Q: What does DFT-r2SCAN give for an H atom (neighbours Zn at 1.76 Å (which has 3 O), In at 1.94 Å (5 O); nearest O at 2.44 and 2.51 Å) at interstitial H (charge -1; as H on metal; nearest metals Zn at 1.8 Å, In at 1.9 Å, Zn at 2.5 Å, Ga at 2.8 Å and In at 3.1 Å) in amorphous InGaZnO₄ with a low mass density of 5.53 g cm⁻³ (remark: such values missed their lab check, which had only other elements; a learned potential made the glass; usually not the lowest form at this charge)?
A: The quadrupole coupling C_Q of ²H is -0.032 MHz and the field-gradient asymmetry η is 0.69.